DFT results

PtBi2SnO6 (R3) was studied in MACE-MPA-0 (machine-learned potential), where its cell volume per atom equals 15 A^3/atom.
Within DFT-r2SCAN, Ba2Ru2O7 (Fd-3m) is found to have a lattice parameter along the a axis of 10.68 Å, a theoretical density of 6.428 g/cm^3 and an average nearest-neighbour interatomic distance of 2.077 Å.
SrBiSeS (R3m) was studied in TPSS (remark: doubtful: it includes the strain energy of another functional's geometry), where its E_form equals -1.1 eV per atom.
B-Ta2O5 (C2/c) ((100) in-plane biaxial strain of +2%, no out-of-plane cell relaxation) was studied in GW (G₀W₀@HSE06), where its calculated bandgap equals 4.9 eV. In experiments on unstrained Ta2O5 (phase not stated), the band gap is 3.85 eV (crystalline).
ordered V3Ge0.5Si0.5 (Pm-3) (6 GPa) was studied in DFT (LDA), where its N(E) within ~0.2 eV of EF equals 1.512 states/eV per atom.
Within DFT-r2SCAN, In2Ga3As2Sb3 (R3m) (+0.8% biaxial strain in the (0001) plane) is found to have an out-of-plane strain ε⊥ for the (0001) orientation of -0.386 %.
K2TlBr3 (Immm) was studied in DFT-r2SCAN, where its Debye temperature from elastic wave velocities equals 141.3 K.
C10H4Cl5NO2S (P-1) (-3% uniaxial strain along [001]) was studied in PBEsol+D3(BJ), where its calculated Eg (direct) equals 2.122 eV.